According to r2SCAN+rVV10, the tantalum platinum telluride TaPtTe5 (Cmcm) has a Drude plasma energy ħΩ_p of 3.07 eV, a square root of the mean-square Fermi velocity of 7.28 ×10⁵ m/s, a figure of merit ρ0λ of 39.8 ×10⁻¹⁶ Ω m², a minimum plasma frequency of 0.92 eV, a maximum plasma energy ħω_p of 4.19 eV and a ρ × λ (best axis) of 23.1 ×10⁻¹⁶ Ω m².
At the r2SCAN level, Ac2Pd2Au (Cmmm) shows a Drude plasma energy ħΩ_p of 4.28 eV, a square root of the mean-square Fermi velocity of 5.54 ×10⁵ m/s, a figure of merit ρ0λ of 16.0 ×10⁻¹⁶ Ω m², a minimum plasma frequency of 4.18 eV, a maximum plasma energy ħω_p of 4.37 eV and a ρ × λ (best axis) of 15.3 ×10⁻¹⁶ Ω m².